Simulation summary

| compound | system | functional | remark | energy of the transition state less that on the clean surface, both relative to the gas [eV] |
|---|---|---|---|---|
| reaction Rh(Me-amd)(CO)2* → Rh(Me-amd)(CO)* + CO* on Rh(111) precovered with 11.4 Al per nm² | 1.57 nm² cell, Me-amd: N,N'-dimethylacetamidinate | optB88-vdW//rev-vdW-DF2 | the same calculation in rev-vdW-DF2 missed its lab check on clean surfaces' barriers; the layer has a lower arrangement that the search missed; the barrier may be far too high, as the path may not begin at the reactant's lowest pose; the surface itself rearranges; the search may have missed a lower arrangement of the layer; only an estimate, as no saddle converged; it binds differently on the clean surface | 0.08 |
| dissociation of adsorbed HCOOH into adsorbed HCOO and H on Ir(111) at an EtCp precoverage of 1.9 nm⁻² | surface cell area 1.61 nm² | RPBE//rev-vdW-DF2 | it binds differently on the clean surface; the clean surface's cell may differ in width | 0.18 |